DFT results

With r²SCAN+rVV10, we obtain for the Ga₂PbTe (100) surface in I-42d, tetragonal a work function φ of 4.19 eV.